We ran PBEsol on a (11-20)-oriented HfPd4Al3 surface in R-3m, #166 (4.4 Å film) and found that its density of states within about 0.2 eV of the Fermi level is 0.596 states/eV per atom. When neutral Ni on the Pb site (7-fold site) in La4Ni3Pb4 in R3, #146 (33-atom cell) is calculated with SG4, the density of states within about 0.4 eV of the Fermi level is 0.782 states/eV per atom. When a neutral Ti vacancy defect (site 3 of 6) in Ti6PtNiSi8 in Pm, #6 (32-atom cell, from the pure elements) is calculated with PBEsol, the defect formation energy is 2.40 eV. When Rh substituting for Pb in beta-PbO2 in P4_2/mnm, #136 (1 in 8) is calculated with MS0 (remark: doubtful: it includes the strain energy of another functional's geometry), the substitution energy is 0.19 eV.